First-principles data

PdNiGe2 (100) in No. 31 (slab thickness = 3.6 Å) was studied in PBEsol, where its average DOS within approximately ±0.4 eV of the Fermi level equals 0.621 states/eV per atom.
A neutral In vacancy (V_In) in Nb3In in No. 223 (32-atom supercell, In-rich conditions) was studied in PBEsol, where its ΔEf equals 3.7 eV.
Within PBE, Cu substituting for Zn in ZnSiN2 in R3m (1 in 7) is found to have a substitution energy E_sub of 1.5 eV.
A neutral B vacancy (V_B) (site 1 of 2) in NbMoB4 in No. 47 (24-site supercell) was studied in PBEsol, where its average DOS within approximately ±0.4 eV of the Fermi level equals 0.363 states/eV per atom.
Within PBE, a sheet of MoReS4 in C2/m (1 layer) (remark: doubtful: it includes the strain energy of another functional's geometry) is found to have a formation energy per atom of -0.6 eV per atom.
Within LDA, MoGeSi (110) in No. 107 (slab thickness = 4.6 Å) is found to have a WF of 4.7 eV.
Within PBEsol, Hf3Ge2 (100) in No. 127 (slab thickness = 10.6 Å) is found to have an average DOS within approximately ±0.2 eV of the Fermi level of 0.881 states/eV per atom.
Within PBEsol, indium nitride (110) in No. 216 (slab thickness = 10.6 Å) is found to have a specific surface energy of 1.5 J/m2.
Experimentally, bulk MgSiO3 (enstatite, Pbca) has a band gap of 8.8 eV (300 K, normal-incidence specular reflectance). Within HSE06@PBE, magnesium metasilicate (100) in No. 12 (slab thickness = 5.2 Å) is found to have a calculated minimum vertical band gap of 4.784 eV.
Within LDA, In2CuIrSn2 (11-20) in No. 166 (slab thickness = 9.0 Å) is found to have a WF of 4.6 eV.
A sheet of edgarbaileyite (Hg6Si2O7) (N = 2 layers) was studied in PBE+D3(BJ), where its calculated minimum vertical band gap equals 1.759 eV.
Within PBE, TiNbRu2 in No. 225 is found to have a cell volume per atom of 15 Å^3/atom.
Sc4YN5 (100) in No. 12 (slab thickness = 18.8 Å) was studied in r2SCAN, where its ionisation energy equals 3.9 eV.
dinickel boride (101) in No. 140 (slab thickness = 4.9 Å) was studied in PBE+rVV10L (remark: doubtful: it includes the strain energy of another functional's geometry), where its specific surface energy equals 2.6 J/m2.
Mg4PBr5 (10-10) in No. 189 (slab thickness = 13.6 Å) was studied in PBE, where its calculated band-gap energy equals 2.2 eV.
Within HSE06, a sheet of Al2TeSe (remark: doubtful) is found to have an electron affinity χ of 3.4 eV.